Computed values

crystal; case; method; remark; adsorption energy (negative if bound) [eV]
SiH2 on OH/H-terminated Si(100)-(2×1), one of each per dimer, with the OH groups all on one side of the dimer row; molecularly adsorbed at 0.85 per nm²; r²SCAN+rVV10; "not checked against measurements; at best metastable, as a reacted form is lower in r2SCAN+rVV10"; -1.57